Calculated properties

Calculations on Ge on Zr's site in monoclinic ZrO2 (space group P21/c) (neutral) with r2SCAN yield a distance from Ge to O (the 7th nearest O) of 2.86 Å and a stretching force constant between Ge and O (the 7th nearest O) of -1.6 eV/Å².